Computed values

We ran B3LYP-D4/C-PCM on the transition state in the aqueous oxidation of the Ge-Ge bond of GeH(GeH3)(SiH3)-GeH3 (a cluster model of SiGe) by peracetic acid (3 further explicit waters, etchant at 1 mol/L, one-step oxidation; at this point: 2 Ge-O bonds form, Ge-Ge breaks and O-O breaks) and found that its Ge(central)–Ge(leaving) bond length is 2.590 Å, its imaginary frequency magnitude is 536 cm^-1, its length of the forming Ge–O bond is 2.629 Å and its angle between the forming bond and the leaving-group bond is 53 °.
We ran DFT-HSE06 on La on Mo's site in 2H-MoSe2 in P63/mmc (remark: a charge may not be stable; not checked against measurements) and found that its q_min (lowest stable charge state) is -3 e.
When the reaction O-H* + MoCl5 → O-MoCl4* + HCl at a full inhibitor layer of 3-hexyne (bound by hexyne + H* → C6H11*; 2.5 per nm²) on amorphous HfO2 film surface with an areal OH density of 6.7/nm² (at a gas pressure of 10 Pa, in a 1.19 nm² simulation cell) is calculated with transition-state theory on HSE06-D3(BJ)//r2SCAN+rVV10 (remark: not checked against measurements; an unconfirmed saddle; one patch of a glass that a learned potential made; with estimated vibrations), the log10 of the reactive uptake coefficient at 400 °C is -2.0.
We ran LAK on r2SCAN geometries on an In atom (neighbours O at 2.03, 2.09, 2.13, 2.16 and 2.23 Å; H at 2.03 Å; nearest metal In at 3.17 Å; 2.03 Å from the defect) at interstitial H (charge 0; as H on metal; nearest metals In at 2.0 Å, In at 2.1 Å, Zn at 3.1 Å, In at 3.2 Å and In at 3.5 Å) in amorphous indium zinc oxide with an atomic In:Zn ratio of 5:1 (remark: a learned potential made the glass; the structure isn't a minimum in HSE06; the isotropic part lacks core polarization; this form is never the stable one in HSE06) and found that its ¹¹⁵In hyperfine tensor average (A_xx + A_yy + A_zz)/3 is -315 MHz, its A_min(¹¹⁵In) (hyperfine principal value of smallest magnitude) is -296 MHz, its ¹¹⁵In A-tensor principal value (middle by absolute value) is -322 MHz and its principal ¹¹⁵In hyperfine coupling constant of greatest magnitude is -326 MHz.
When InAs (F-43m) with C on 6.25% of the In sites (1.1×10²¹ cm⁻³) (periodic array of neutral dopants, at the undoped r2SCAN+rVV10 lattice, no spin-orbit coupling) is calculated with LAK on r2SCAN geometries (remark: not checked against measurements; its carriers are neither clearly free nor bound), the shift of the valence band maximum on doping, referenced to the host atomic cores is -0.046 eV, the unfolded spectral weight of the valence band maximum is 88 % and the C contribution to the valence band maximum is 0.8 %.
We ran LDA on r2SCAN+rVV10 geometries on Si on the Hf sublattice paired with a missing O atom at the 180° ferroelectric domain wall on (010) in polar orthorhombic (Pca2₁) HfO2 (Pbca-type DW (tetragonal-mode reversal, no polar-layer shift), charge state 0, complex at (0, 0, 0) and (0.25, -0.25, -0.25) of the nonpolar parent, 3-coordinate O site, 53 Å² of DW per complex, DW migration with O crossing the cation plane) (remark: not checked against measurements) and found that its pristine-wall migration barrier for the same area of wall is 0.840 eV.
When the V_Al–I complex in Al3Sc (scandium trialuminide) in #221 (I neighboring 4 Sc and 8 Al, vacancy creation included, reference states: I2(g) for added I, elemental aluminum for removed Al) is calculated with PBEsol on rescaled r2SCAN geometries (remark: not checked against measurements), the E_sol (no ZPE) is 2.50 eV and the energy of solution corrected for zero-point vibrations using r2SCAN frequencies is 2.51 eV.
When the gas-phase reaction Zr(NMe2)3(NiPr2) → ZrH(NMe2)3 + iPrN=CMe2 is calculated with ωB97M(2)//PBE0-D3(BJ) (remark: not checked against measurements; the saddle lies below the separated products), the H_TS − H_reactants at 298 K, single step is 152.7 kJ/mol.
When the reaction Ni(EtCp)2* + H* → Ni(EtCp)* + EtCpH* on Ni-terminated δ-Ni2Si(100) (axes b < a < c) (EtCpH: 1-ethylcyclopentadiene) is calculated with RPBE//rev-vdW-DF2 (remark: this method puts whole depositions too far uphill), the ΔE_r (each adsorbed species calculated separately) is -1.97 eV.
When gaseous TeI is calculated with PBE0-D3(BJ) (remark: spin-orbit coupling is treated only roughly), the permanent dipole moment is 0.36 D, the HOMO energy, E_HOMO is -6.23 eV, the computed E_gap (HOMO-LUMO) is 1.95 eV, the vibrational zero-point energy is 1.3 kJ/mol, the molar entropy under standard conditions of pressure, 298 K is 272 J/(mol K) and the harmonic wavenumber of the strongest infrared band is 225 cm^-1.
When an In atom (bonded to 5 O at 2.09 to 2.27 Å) in amorphous In-Ga-Zn-O (In:Ga:Zn = 3:1:2) (defect-free, melt-quenched sample 1) is calculated with r2SCAN with semicore states (remark: such values missed their lab check, which had only other elements; a learned potential made the glass), the ¹¹⁵In NQCC (C_Q) is 282 MHz.
We ran ωB97X-D3(BJ) on gaseous YH⁺ (doublet, cation of: yttrium monohydride) and found that its internuclear separation R(Y–H) is 1.866 Å.
When gaseous SnS2⁺ (doublet, cation of: tin disulfide) is calculated with ωB97X-D3(BJ), the ω_harm (mode 1 of 4, numbered by increasing wavenumber) is 88 cm^-1, the ω_harm (mode 2 of 4, numbered by increasing wavenumber) is 95 cm^-1, the ω_harm (mode 3 of 4, numbered by increasing wavenumber) is 384 cm^-1 and the ω_harm (mode 4 of 4, numbered by increasing wavenumber) is 554 cm^-1.
We ran optB88-vdW//r2SCAN+rVV10 on the reaction PH3 → PH2* + H* (with the H going to the surface's N, opening one of the surface's Si-N bonds) on amorphous Si3N4 with 4.3 NH2 and 4.3 NH per nm² (1.16 nm² cell) (remark: r2SCAN+rVV10 missed its lab check on barriers; an unconfirmed saddle; its edge-sharing tetrahedra may be unusually reactive; one patch of a glass that a learned potential made; the saddle may be that of another motion; the slab has a lower form) and found that its barrier height measured from the adsorbed state is 1.10 eV and its TS energy relative to separated reactants is 0.71 eV.
When interstitial molecular N2 in amorphous gallium zinc oxide (Ga:Zn = 1:2) (site beside a cavity, molecular N2 when q = 0, no metal–N bond at either end, n-type limit with E_F at the CBM, vs. N2 gas) is calculated with HISS (remark: a learned potential made the glass; not checked against measurements; without dispersion; one site in one model; includes a lasting rearrangement of the glass), the charged-state formation energy (q = 0) is 0.33 eV.
When Ru2P (diruthenium phosphide) in #62 (after r2SCAN structural relaxation, unit cell with b < a < c) is calculated with LAK, the specific Sharvin conductance, (001) plane is 0.339 ×10¹⁵ S/m², the specific Sharvin conductance, (100) plane is 0.378 ×10¹⁵ S/m², the specific Sharvin conductance, (010) plane is 0.307 ×10¹⁵ S/m², the specific Sharvin conductance, (110) plane is 0.322 ×10¹⁵ S/m², the specific Sharvin conductance, (101) plane is 0.355 ×10¹⁵ S/m² and the specific Sharvin conductance, (011) plane is 0.298 ×10¹⁵ S/m².
When O2 on the (111) surface of iridium is calculated with rev-vdW-DF2 (remark: this method missed its lab check on binding energies), the harmonic free energy of adsorption at 10 Pa and 200 °C is -0.36 eV, the harmonic free energy of adsorption at 10 Pa and 300 °C is -0.11 eV and the harmonic free energy of adsorption at 10 Pa and 400 °C is 0.14 eV.
We ran r2SCAN+rVV10 on the reaction SiMe3(NMe2) → SiMe3* + NMe2* (dissociative adsorption) on adsorbate-free Cu(110) (periodic surface cell, 1.08 nm²) (remark: not checked against measurements) and found that its adsorption energy before reaction, E(adsorbed) − E(separated) is -1.29 eV and its reaction energy ΔE, separated reactants → product is -1.12 eV.
When a single gas-phase pair of neutral Tc and Bi atoms (lowest-energy state found, with respect to the isolated atoms) is calculated with scalar-relativistic PBE0 (remark: not checked against measurements), the V(r = 0.9 Å) is 479.2 eV, the V(r = 1 Å) is 306.4 eV and the V(r = 1.1 Å) is 200.7 eV.
We ran HSE06 on r2SCAN geometries on a Zn atom (bonded to 3 O; 3.61 Å from the defect) at an O vacancy holding one H (charge +1; as H on metal; the missing O was bonded to 2 In and 1 Ga; nearest metals Ga at 1.9 Å, In at 2.4 Å, In at 2.9 Å, Zn at 3.3 Å and Zn at 4.0 Å) in InGaZnO4 (amorphous, low density, 4.75 g/cm³) (remark: such values missed their lab check; a learned potential made the glass) and found that its ⁶⁷Zn quadrupolar coupling constant C_Q is 48.9 MHz.
We ran optB88-vdW//rev-vdW-DF2 on CH2OH* → CHOH* + H* on the Al-terminated Al3Ta(110) surface (remark: not checked against measurements) and found that its ΔE_r (each adsorbed species calculated separately) is 1.08 eV.
When the band of the symmetric C-H stretch of CH3 bonded to Si (one mode per cell) at the reacting site after the step O-H* + SiMe2(NMe2)2 → O-SiMe(NMe2)2* + CH4 on amorphous SiO2 surface model (OH coverage = 4.1 nm⁻²) (supercell cross-section 1.5 nm²) is calculated with r2SCAN+rVV10 (remark: one small patch, and a learned potential made the glass; the product may have lower forms), the mean bond distance of the stretching bonds is 1.093 Å and the Cartesian spring constant between the bonded atoms along the internuclear axis is 30.2 eV/Å².
We ran DD-PBE0 on HSE06 geometries on Tl on Si's site in diamond cubic Si in Fd-3m (charge 0, spin 1/2, about C3v symmetry, nucleus: Si with 4 Si at 2.35 to 2.36 Å, 6.14 Å from the atom with the most spin, mean of 3 alike) (remark: probably depends on the cell's size; the isotropic part lacks core polarization) and found that its A_iso(²⁹Si) is -2.88 MHz and its axial spin-dipolar term b of the ²⁹Si A-tensor (A∥ = a_iso + 2b) is -3.29 MHz.
We ran harmonic transition-state theory on optB88-vdW//rev-vdW-DF2 on the reaction Ir(acac)2* → Ir(acac)* + acac* on Al/Ir-terminated IrAl(110) (acac: acetylacetonate) (remark: the same calculation in rev-vdW-DF2 missed its lab check on barriers; DFT didn't follow the whole path) and found that its log10 of the forward rate constant in s⁻¹ at 200 °C is -2.4, its log10 of the forward rate constant in s⁻¹ at 300 °C is 0.6, its log10 of the forward rate constant in s⁻¹ at 400 °C is 2.7 and its log10 of the backward rate constant in site⁻¹ s⁻¹ at 300 °C and unit coverages is -2.8.